Simulation summary

With HISS, we obtain for interstitially incorporated H close to where an amorphous Al2O3 film meets bixbyite-phase In2O3(001) (2.3 Å into the bixbyite In2O3 from interface 1, bonded to 1 O at charge +1, bonded to 2 In at charge -1) (remark: one site in one model; one charge is only metastable; the same calculation in HSE06 missed its lab check) a transition level above valence band of bixbyite In2O3 (+1/0) of 6.12 eV.